Calculated properties

At the LDA level, InGaAl6P6As2 (Cm) shows an enthalpy of mixing ΔH_mix from the R3m end members GaAl₃P₃As and InAl₃P₃As of -1.400 meV atom⁻¹.